Computed values

- Mg2Ni3O8 (C2/m), Cl_O defect (next to 1 Mg and 2 Ni), 1 out of 16: PBEsol (remark: doubtful) cell spin magnetic moment 0.360 Bohr magnetons, maximum local spin moment 0.129 Bohr magnetons
- LiFeC2O6 (R-3), F_O defect, 1 out of 24: r2SCAN (remark: not the ground state) cell spin magnetic moment 19 Bohr magnetons, maximum local spin moment 4.099 Bohr magnetons
- K3BAs2 (C2/c), Te_As defect, 1 out of 8: LDA cell spin magnetic moment 0.941 Bohr magnetons, maximum local spin moment 0.467 Bohr magnetons
- BaSc2Se4O12 (P-1), neutral Sc interstitial, 38-atom cell: r2SCAN+D3(BJ)-ATM cell spin magnetic moment 1 Bohr magnetons, maximum local spin moment 0.170 Bohr magnetons
- La3SbO7 (Cmcm), V_La (q = 0) defect (7-fold site), 44-atom simulation cell: r2SCAN cell spin magnetic moment 3 Bohr magnetons, maximum local spin moment 0.668 Bohr magnetons
- chalcopyrite cadmium germanium phosphide (I-42d), Ta_Ge defect, 1 out of 8: PBEsol cell spin magnetic moment 1 Bohr magnetons, maximum local spin moment 0.369 Bohr magnetons
- α-quartz germanium dioxide (P3_121), Cd_Ge defect, 1 out of 9: PBEsol+SOC cell spin magnetic moment 1.998 Bohr magnetons, maximum local spin moment 0.550 Bohr magnetons, largest single-atom μ_orb (magnitude) 0.018 Bohr magnetons
- Rb6HgS4 (P6_3mc), Au_Hg defect, 1 out of 4: r2SCAN cell spin magnetic moment 1 Bohr magnetons, maximum local spin moment 0.263 Bohr magnetons
- TiMo4S8Se2, Re_Mo defect (site 2 of 4) in a sheet, 1 out of 8: r2SCAN (remark: doubtful) cell spin magnetic moment 0.333 Bohr magnetons, maximum local spin moment 0.095 Bohr magnetons
- wolframite-type ScTaO4 (P2/c), Ir substituting for Ta, 12.5% Ir: LDA cell spin magnetic moment 2 Bohr magnetons, maximum local spin moment 1.003 Bohr magnetons
- KLiCd3O4 (Cm), N substituting for O (site 1 of 4), 1 in 12: PBEsol cell spin magnetic moment 1 Bohr magnetons, maximum local spin moment 0.646 Bohr magnetons
- cobaltite (cobalt sulfarsenide), Te_As defect, 1 out of 8: mBEEF cell spin magnetic moment 1 Bohr magnetons, maximum local spin moment 0.278 Bohr magnetons
- rhombohedral lanthanum aluminate, Er_La defect, 1 out of 8: r2SCAN cell spin magnetic moment 3 Bohr magnetons, maximum local spin moment 2.937 Bohr magnetons
- SrLu2O4 (Cmcm), In substituting for Sr, 1 in 4: mBEEF cell spin magnetic moment 0.999 Bohr magnetons, maximum local spin moment 0.426 Bohr magnetons
- MgC2 (P42/mnm), Re substituting for Mg, 1 in 16: r2SCAN cell spin magnetic moment 1 Bohr magnetons
- n = 2 Ruddlesden–Popper Sr3Ti2O7, In_Ti defect, 1 out of 8: r2SCAN+rVV10 cell spin magnetic moment 1 Bohr magnetons, maximum local spin moment 0.113 Bohr magnetons
- zinc metagermanate (Pnma), Bi_Ge defect, 1 out of 8: r2SCAN (remark: doubtful: the k-mesh, or the interpolation on it, may be too coarse) cell spin magnetic moment 0.926 Bohr magnetons
- In2B3N5 (Cm), neutral N vacancy (site 5 of 5), 30-atom cell: OFR2 cell spin magnetic moment 0.999 Bohr magnetons, maximum local spin moment 0.288 Bohr magnetons
- fergusonite lutetium niobate (C2/c), Re_Lu defect, 1 out of 4: PBEsol cell spin magnetic moment 2 Bohr magnetons
- RbKAlF5 (Pmmm), V_K (q = 0) defect, 32-atom simulation cell: r2SCAN cell spin magnetic moment 1 Bohr magnetons, maximum local spin moment 0.066 Bohr magnetons
- KAg3CdC6N6 (P312), H_i (q = 0) defect, 34-atom simulation cell: r2SCAN+rVV10 cell spin magnetic moment 1 Bohr magnetons, maximum local spin moment 0.228 Bohr magnetons
- InGaP2 (R-3m), Cd_In defect, 1 out of 8: HSE06 (remark: doubtful) cell spin magnetic moment 0.000 Bohr magnetons, maximum local spin moment 0.000 Bohr magnetons
- chalcopyrite CuGaS2 (I-42d), Ge substituting for Ga, 1 in 8: optB86b-vdW (remark: doubtful) cell spin magnetic moment 0.109 Bohr magnetons, maximum local spin moment 0.017 Bohr magnetons
- L12 CoPt3, Pd_Co defect, 1 out of 8: PBEsol (remark: doubtful) cell spin magnetic moment 21 Bohr magnetons
- ZnN6 (C2), As_Zn defect, 1 out of 4: r2SCAN cell spin magnetic moment 1 Bohr magnetons, maximum local spin moment 0.253 Bohr magnetons
- Cd6S5Se (P31m), V_Cd (q = 0) defect (site 2 of 3), 36-atom simulation cell: PBEsol+SOC (remark: doubtful: the moment doesn't fit the electron count, so bands are partly filled on this k-mesh) cell spin magnetic moment 1.025 Bohr magnetons, maximum local spin moment 0.267 Bohr magnetons, largest single-atom μ_orb (magnitude) 0.006 Bohr magnetons
- wolframite nickel tungstate, Li_Ni defect, 1 out of 4: r2SCAN (remark: not the ground state; doubtful: two programs disagree under PBEsol) cell spin magnetic moment 5 Bohr magnetons
- Y2ZnGeN4 (Pm), C substituting for N (next to 2 Ge), 1 in 16: PBEsol cell spin magnetic moment 1 Bohr magnetons, maximum local spin moment 0.478 Bohr magnetons
- double perovskite MgLa2GeO6, Ir_Mg defect, 1 out of 4: r2SCAN cell spin magnetic moment 1 Bohr magnetons, maximum local spin moment 0.637 Bohr magnetons
- alpha-TeVO4, Ta_V defect, 1 out of 8: r2SCAN+D3(BJ)-ATM cell spin magnetic moment 8 Bohr magnetons, maximum local spin moment 1.584 Bohr magnetons
- RbNaMg2P2 (P4mm), Ba_Rb defect, 1 out of 8: PBEsol (remark: doubtful) cell spin magnetic moment 0.499 Bohr magnetons, maximum local spin moment 0.042 Bohr magnetons
- BaBe2ZnB2O6F2 (P-3), V_F (q = 0) defect, 42-atom simulation cell: r2SCAN cell spin magnetic moment 1 Bohr magnetons, maximum local spin moment 0.045 Bohr magnetons